DFT results

r2SCAN+U run on Mn2Sn3O8 (C2/m) finished: magnitude of m_s(Mn) with SOC = 4.14 Bohr magnetons